DFT results

| formula | space group | theory | lowest hole effective mass in any crystal direction [m_e] | m_h* along the heaviest direction [m_e] | VB1–VB2 splitting at the VBM [eV] | smallest r2SCAN-calculated vertical energy difference between the electron band and the next band near the CB edge [eV] | smallest energy separation to the next band among states near the valence band maximum [eV] |
|---|---|---|---|---|---|---|---|
| orthorhombic NaSi2N3 | Cmc21, No. 36 | a calculation of effective masses (r2SCAN on HSE06's structure, without spin-orbit coupling) | 0.90 | 4.03 | 0.61 | 0.57 | 0.21 |